{"formula": "HoMgPS", "sg": "Pnma, no. 62", "case": "NM calculation", "xc": "r2SCAN+rVV10", "volume [Å^3/atom]": 22.7}
{"formula": "TiCF7", "sg": "P2, no. 3", "xc": "r2SCAN+U+rVV10", "volume [Å^3/atom]": 13.4}
{"formula": "AlRhS3", "sg": "R-3, no. 148", "xc": "r2SCAN+rVV10", "volume [Å^3/atom]": 17.2}
{"formula": "Ti2SnO4", "sg": "I4_1/a, no. 88", "xc": "r2SCAN+U+rVV10", "volume [Å^3/atom]": 13.1}
{"formula": "RhSbTe", "sg": "P2_13, no. 198", "xc": "r2SCAN meta-GGA", "volume [Å^3/atom]": 22.4}
{"formula": "Sr2TaWO6", "sg": "I4/m, no. 87", "xc": "r2SCAN meta-GGA", "volume [Å^3/atom]": 13.0}
{"formula": "Tl3GaSb4", "sg": "I-43m", "xc": "r2SCAN+rVV10", "volume [Å^3/atom]": 27.7}
{"formula": "GaGeCO6", "sg": "Cmce", "xc": "r2SCAN+rVV10", "volume [Å^3/atom]": 11.9}